When an O atom (bonded to 3 In and 1 Zn; 3.91 Å from the defect) at an O vacancy with one H 3.5 Å away (charge -1; as H on metal; the missing O was bonded to 2 In and 1 Ga; the metals nearest to the vacant site are In at 1.7 Å, In at 1.8 Å, In at 2.1 Å, In at 3.0 Å and In at 3.6 Å) in amorphous phase of In-Ga-Zn-O with 4:1:1 cation stoichiometry is calculated with HSE06 on r²SCAN geometries (remark: such values missed their lab check; a learned potential made the glass; it may ionize in a larger cell; metals trap two of the electrons, and in HSE06 such forms are almost never as stable as charge +1), the C_Q (e²qQ/h) of ¹⁷O is 2.67 MHz.

When the recoil ejection of AlF from the surface of α-Al2O3 (0001) surface after substituting 2 F for O at 5.1 per square nanometre, starting from the bare surface (16.07 eV recoil along the outward surface normal applied to AlF as a unit, bridging ligands included, 2 Al-O, 2 Al-F and 1 F-Al surface bonds, Al 1.70 Å beneath the topmost atom, 1.37 nm² supercell, T = 0 K, single MD trajectory, fragment taken as the kicked atoms with any ligands carried along, less any that detached) is calculated with r²SCAN molecular dynamics, the peak force opposing the fragment's departure is 10.49 eV/Å and the rise of the departing fragment at the greatest force is 0.70 angstrom.

When a Mo atom (bonded to O and 4 Cl, and to 2 O of the surface) of intact adsorbed MoOCl4 on ZrO2(-111) (monoclinic, hydroxylated, bridging OH at 4.5 nm⁻²) (θ = 0.75 nm⁻²) is calculated with r²SCAN on r²SCAN+rVV10 geometries (remark: a bond of the surface opens; less sure, as electrons probably drifted into a level that the hole pulls down), the Bader charge on Mo in the core-hole state, including the charge of the hole is 2.11 e and the adsorbate Bader electron gain in the core-hole state (overstates charge transfer) is 0.51.

When the reaction Rh(hfac)(CO)2* → Rh(CF3C(O)CC(CF3)O)(CO)2* + H* on Rh(211) precovered with 5.6 O per nm² (1.78 nm² cell, hfac: hexafluoroacetylacetonate) is calculated with rev-vdW-DF2, the C-H separation at the saddle point for the dissociating bond is 1.72 angstrom, the imaginary frequency of the transition state (magnitude, rigid slab) is 813 cm^-1, the net adsorbate charge at the transition state from Bader analysis is -0.56 e and the zero-point energy correction to the forward activation energy is -0.21 eV.

We ran RPBE//r²SCAN+rVV10 on the reaction Y(SCH3)3* + 3 H* (on O) → Y vacancy holding 3 H + Y(SCH3)3(g) at a top Y atom (originally bonded to 5 O) on bare (111) facet of bixbyite-structured Y2O3 (1.94 nm² surface cell) (remark: not checked against measurements; a state may be metastable) and found that its E_des of the etch product is 4.20 eV.

When the Ru(OH)Cl3 + H2O → Ru(OH)2Cl2 + HCl TS (protolysis, gas phase) (on the singlet surface) is calculated with ωB97X-D3(BJ), the incipient H–Cl bond distance is 1.58 angstrom and the H–Cl Mayer bond order (forming bond) is 0.51.

We ran DFT-HSE06 on a missing nitrogen atom with 2 added fluorine atoms near the interface of Si3N4 with the polar faces of Al0.25Ga0.75N (1.4 Å from interface 1 on the Al0.25Ga0.75N side, metal-face Al0.25Ga0.75N(0001) in contact with Si3N4) (remark: one site in one model) and found that its M_tot (spin) for charge state +1 is 0.00 μB.

We ran DFT-r2SCAN on an O atom (bonded to 2 In and 1 Ga; 3.78 Å from the defect) at interstitial H (charge -1; as a hydroxyl; nearest metals Ga at 2.4 Å, Ga at 2.5 Å, In at 2.6 Å, Ga at 2.7 Å and In at 2.9 Å) in amorphous phase of In-Ga-Zn-O with 2:3:1 cation stoichiometry (remark: not checked against measurements; a learned potential made the glass; it may ionize in a larger cell; metals trap two of the electrons, and in HSE06 such forms are almost never as stable as charge +1; without the cell's charged background, about 0.2 eV higher per unit of positive charge; with the core hole its sign may differ) and found that its O 1s BE shift (initial state only) vs. mean O BE of the defect-free film is 0.13 eV and its initial-state contribution to the O 1s binding energy shift, referenced to the same atom with no defect present is -0.02 eV.

When a Ga dangling bond (backed by two As and one O) with Si in place of the Ga (charge +1; spin moment 1 μB; 0.5 Å into the In0.5Ga0.5As from the interface; nearest its centre are Si at 0.0 Å, O at 1.6 Å and As at 2.4 Å) in a stack of Al2O3 on the cation-terminated In0.5Ga0.5As(001) surface is calculated with PBEsol on HSE06 geometries (remark: atoms' shifts narrowly missed their lab check; one small model of the interface; the alloy is an ordered stand-in; the defect has rebonded away from its first site), the defect-induced O 1s BE shift in the initial-state approximation (one atom, 1.6 Å from the defect center) is 0.93 eV, the defect-induced As 3d BE shift in the initial-state approximation (one atom, 2.4 Å from the defect center) is 0.47 eV, the defect-induced As 3d BE shift in the initial-state approximation (one atom, 2.5 Å from the defect center) is 0.52 eV, the defect-induced Al 2p BE shift in the initial-state approximation (one atom, 3.1 Å from the defect center) is 0.49 eV, the defect-induced O 1s BE shift in the initial-state approximation (one atom, 3.5 Å from the defect center) is 0.25 eV and the defect-induced In 3d BE shift in the initial-state approximation (one atom, 3.8 Å from the defect center) is 0.46 eV.

When randomly placed F atoms on C sites in WC [P-6m2] (11.8 per 100 lattice sites, or 24% of the C sites) is calculated with r²SCAN on PBEsol geometries (remark: many defects may have changed form on relaxing), the electronic density of states at the Fermi energy, N(EF) is 0.30 states/(eV atom).

We ran PBEsol on HSE06 geometries on the (Ge_Si–Ga_Si) defect complex in low quartz (SiO2) (charge 0, spin 1/2, about C1 symmetry, nucleus: Si with 4 O at 1.60 to 1.62 Å, 3.97 Å from the atom with the most spin) (remark: HSE06, which gave the structure, may spread the hole too far; the isotropic part lacks core polarization) and found that its ²⁹Si isotropic hf coupling (Axx + Ayy + Azz)/3 is 7.54 MHz and its axial component b of the ²⁹Si hyperfine tensor (A∥ = a + 2b) is -0.47 MHz.

When the reaction O-H* + ZnCl2 → O-ZnCl* + HCl (first ligand exchange) on hydroxylated monoclinic HfO2(-111) surface bearing 2.3 terminal OH and 2.3 bridging OH per nm² (1.31 nm² supercell) is calculated with r²SCAN+rVV10 (remark: this method missed its lab check on barriers), the Ea (from the adsorbed state) is 2.29 eV, the ETS relative to the separated reactants is -0.35 eV and the back-reaction barrier from the surface-bound products is 0.06 eV.

We ran DFT-r2SCAN on an O atom (bonded to 2 In and 2 Zn; 2.74 Å from the defect) at an O vacancy holding one H (charge -1; as H on metal; the missing O was bonded to 4 Zn; nearest metals Zn at 1.8 Å, Zn at 1.8 Å, Zn at 2.0 Å, Zn at 2.1 Å and Zn at 2.9 Å) in a-InZnO (In:Zn = 1:2) (remark: not checked against measurements; a learned potential made the glass; it may ionize in a larger cell; metals trap two of the electrons, and in HSE06 such forms are almost never as stable as charge +1; without the cell's charged background, about 0.2 eV higher per unit of positive charge; with the core hole its sign may differ) and found that its O 1s BE shift (initial state only) vs. mean O BE of the defect-free film is 0.09 eV and its initial-state contribution to the O 1s binding energy shift, referenced to the same atom with no defect present is 0.05 eV.

When the reaction O-H* + Sn(tBu)(NMe2)3 → O-Sn(tBu)(NMe2)2* + HNMe2 (first ligand exchange) on InGaZnO4 (amorphous, OH coverage 6.9 nm⁻²) (1.16 nm² supercell) is calculated with r²SCAN+rVV10 (remark: one patch of a glass that a learned potential made), the ZPE correction to the activation energy relative to the adsorbed state is -0.08 eV, the ΔZPE (separated reactants → transition state) is -0.08 eV, the zero-point vibrational energy (ZPVE) correction to the adsorption energy prior to reaction is 0.00 eV and the change in zero-point energy from isolated reactants to isolated products is 0.01 eV.

When an O atom (bonded to 2 In and 3 Zn; 3.11 Å from the defect) at an O vacancy with one H 4.2 Å away (charge +1; as H on metal; the missing O was bonded to 3 In and 1 Zn; the metals nearest to the vacant site are In at 2.0 Å, In at 2.3 Å, In at 2.5 Å, Zn at 2.6 Å and Zn at 2.6 Å) in a-InZnO (In:Zn = 1:1) is calculated with DFT-r2SCAN (remark: such values missed their lab check; a learned potential made the glass), the C_Q (e²qQ/h) of ¹⁷O is 0.70 MHz and the η (EFG) is 0.65.

When gaseous Mo(NtBu)F2 (name: (tert-butylimido)difluoromolybdenum) is calculated with G0W0@ωB97X-D3(BJ)//ωB97X-D3(BJ) (remark: not checked against measurements), the binding energy of occupied level 1, counted from the highest, with levels of like energy grouped is 8.5 eV, the binding energy of occupied level 2, counted from the highest, with levels of like energy grouped is 9.0 eV, the binding energy of occupied level 3, counted from the highest, with levels of like energy grouped is 10.4 eV, the binding energy of occupied level 4, counted from the highest, with levels of like energy grouped is 11.0 eV, the binding energy of occupied level 5, counted from the highest, with levels of like energy grouped is 12.9 eV and the binding energy of occupied level 6, counted from the highest, with levels of like energy grouped is 13.1 eV.